Calculations on an O atom (bonded to 1 In and 2 Ga; to 3 Ga without the defect; 1.89 Å from the defect) at an O vacancy (charge +2; the missing O was bonded to 2 In and 1 Ga; nearest metals In at 1.6 Å, Ga at 2.6 Å, In at 2.6 Å, Ga at 3.1 Å and Ga at 3.6 Å) in amorphous indium-gallium oxide (1:2 In:Ga) with HSE06 on r²SCAN geometries (remark: such values missed their lab check; a learned potential made the glass; includes a lasting rearrangement of the glass) yield a ¹⁷O quadrupolar coupling constant C_Q of 7.33 MHz.